DFT results

When solid Si6Cl12 (SMILES Cl[Si]1(Cl)[Si](Cl)(Cl)[Si](Cl)(Cl)[Si](Cl)(Cl)[Si](Cl)(Cl)[Si]1(Cl)Cl) (molecular crystal, space group C2/c, 2 formula units per primitive cell) is calculated with r2SCAN-D4//rev-vdW-DF2 (remark: the same calculation in rev-vdW-DF2 missed its lab check on differences between like compounds), the static sublimation energy (no vibrations) is 93.7 kJ/mol, the sublimation enthalpy at 298 K is 88.8 kJ/mol and the D4 dispersion part of the static sublimation energy is 74.0 kJ/mol.

We ran ωB97M-V//ωB97X-D3(BJ) on the gas-phase dissociation Co(C2H4)2 → Co(C2H4) + C2H4 (remark: not checked against measurements; spin-contaminated; a ground state's spin is unsure) and found that its bond dissociation energy at 0 K is 1.65 eV.

We ran HSE06 on r2SCAN geometries on an In atom (neighbours O at 2.10, 2.10, 2.10, 2.15 and 2.27 Å; nearest metal Ga at 2.98 Å; 4.73 Å from the defect) at an O vacancy (charge +1; the missing O was bonded to 1 In and 2 Ga; nearest metals In at 2.1 Å, Ga at 2.1 Å, Ga at 2.8 Å, Ga at 3.2 Å and Ga at 3.3 Å) in amorphous 1:3:2 indium-gallium-zinc oxide (remark: a learned potential made the glass; it may ionize in a larger cell; this form is never the stable one in HSE06) and found that its net s spin on the atom (in its PAW sphere) is 0.009 electrons, its net p spin on the atom (in its PAW sphere) is 0.003 electrons and its net d spin on the atom (in its PAW sphere) is 0.001 electrons.

We ran LAK on r2SCAN geometries on an O atom (bonded to 2 In and 1 Ga; 3.54 Å from the defect) at an O vacancy (charge 0; the missing O was bonded to 3 In and 1 Zn; nearest metals In at 1.7 Å, Zn at 1.7 Å, In at 2.3 Å, In at 2.6 Å and Ga at 3.6 Å) in amorphous InGaZnO4 (a-InGaZnO4) (remark: such values missed their lab check; a learned potential made the glass) and found that its quadrupole coupling C_Q of ¹⁷O is 5.67 MHz.

When a pair of neutral Ne and Re atoms in vacuum (lowest electronic state found, spin-unrestricted) is calculated with scalar-relativistic r2SCAN, the net number of unpaired spins (0.6 Å apart) is 3, the net number of unpaired spins (0.7 Å apart) is 1, the net number of unpaired spins (0.8 Å apart) is 1, the net number of unpaired spins (0.9 Å apart) is 1, the net number of unpaired spins (1 Å apart) is 1 and the net number of unpaired spins (1.1 Å apart) is 1.

We ran HSE06 hybrid DFT on a calcium dopant on an aluminum site (CaAl) in alpha-Al2O3 (R-3c, rhombohedral) (in its lowest form at each charge) (remark: the supercell may bias an open shell's anisotropy; not checked against measurements) and found that its change in formation energy at a hydrostatic volume change of -1.5% (charge +1, Fermi level at the valence band top) is 329 meV, its change in formation energy at a hydrostatic volume change of +1.5% (charge +1, Fermi level at the valence band top) is -327 meV, its change in formation energy at -2% biaxial strain in the (001) plane (charge +1, Fermi level at the valence band top) is 720 meV, its change in formation energy at +2% biaxial strain in the (001) plane (charge +1, Fermi level at the valence band top) is -516 meV, its change in formation energy at -1% strain under uniaxial stress along [100] in the most favourable orientation (charge +1, Fermi level at the valence band top) is 91 meV and its change in formation energy at +1% strain under uniaxial stress along [100] in the most favourable orientation (charge +1, Fermi level at the valence band top) is -111 meV.

When Mo-site-doped 2H-MoSe2 (P63/mmc) with an atomic ratio Ta/(Mo + Ta) of 3.12% (5.0×10²⁰ cm⁻³) (bulk layered crystal, periodic array of neutral dopants, at the undoped r2SCAN+rVV10 lattice, no spin-orbit coupling) is calculated with r2SCAN on r2SCAN+rVV10 geometries (remark: not checked against measurements; the sampled k-points may miss some valleys), the Fermi level below the valence band edge (undoped host with as many holes in jellium) is 0.239 eV.

We ran rev-vdW-DF2 with HSE06 band edges on hydrogen in an interstitial position (H_i) in tetragonal MgF2 (with the pure elements as reservoirs) (remark: not checked against measurements) and found that its formation energy with Fermi level in mid gap is 1.05 eV and its most stable charge with Fermi level in mid gap is 1 e.